DFT results

- InGaZnO₄ in the amorphous state, In atom (bonded to 5 O; 3.19 Å from the defect) at an O vacancy (charge +2; the missing O was bonded to 2 In and 1 Ga; nearest metals In at 2.3 Å, In at 2.5 Å, Ga at 3.0 Å, In at 3.2 Å and Ga at 3.4 Å): r2SCAN (remark: not checked against measurements; a learned potential made the glass; without the cell's charged background, about 0.2 eV higher per unit of positive charge; with the core hole its sign may differ) In 1s XPS binding energy shift (initial-state approximation) referenced to the mean of all In sites in the defect-free film 0.09 eV, initial-state In 1s core-level binding energy shift relative to the same atom in the defect-free structure -0.06 eV